Simulation summary

stibnite Sb2S3, Ba-for-Sb substitution (Ba_{Sb}), 4c site, 6-fold coordinated by sulfur, average site–S distance 2.84 Å
functional: r2SCAN+rVV10
nearest-neighbor Ba-S distance (charge state +1): 3.00 Å
barium displacement from the lattice site in the +1 charge state: 0.75 Å
nearest-neighbor Ba-S distance (charge state -1): 3.08 Å
barium displacement from the lattice site in the -1 charge state: 0.57 Å